Computed values

HSE06-D3(BJ)//r2SCAN+rVV10 predicts that the reaction O-[C5H15N2Si]* + MoCl5 → O-MoCl4* + [C5H15N2Si]Cl at a full inhibitor layer of tris(dimethylamino)(methyl)silane (bound by SiMe(NMe2)3 + H* → SiC5H15N2* + C2H7N; 1.4 per nm²) on amorphous SiO2 with 4.1 OH per 100 Å² of surface (1.45 nm² cell) (remark: not checked against measurements; its electronic state is in doubt; one patch of a glass that a learned potential made; the adsorbed precursor is ionized, so this holds only at about one per cell; the slab has a lower form) has a reaction barrier from the adsorbed state of 1.95 eV.